Calculated properties

| Crystal | Symmetry | Case | Theory | Result |
|---|---|---|---|---|
| RbICl | P-1 | (100) surface, 13.7 Å film | r²SCAN | calculated smallest valence-to-conduction band gap at the same k-point 2.189 eV |
| triclinic Mg2Pb6Te5SSe2 | P1 | - | HSE06 | calculated bandgap energy 1.09 eV |